{"compound": "OH-covered monoclinic HfO₂(-111) (2.3 terminal OH nm⁻², 2.3 bridging OH nm⁻²)", "system": "band of the O-H stretch of hydrogen-bonded OH bonded to two Hf (2 modes per cell) at the reacting site before the step O-H* + MoOCl4 → O-MoOCl3* + HCl, supercell cross-section 1.3 nm²", "method": "rev-vdW-DF2", "remark": "not checked against measurements; other bonds also changed, which the equation doesn't show", "IR intensity per cell from the dynamic dipole normal to the surface [km/mol]": 74}